Calculated properties

Ba2SrWO6 (#148) / DFT-PBEsol / average volume per atom: 16 Å3/atom
PrNi2Sb2 (I4/mmm) / PBE+U (remark: not the ground state; doubtful: the cell isn't fully relaxed) / average volume per atom: 20 Å3/atom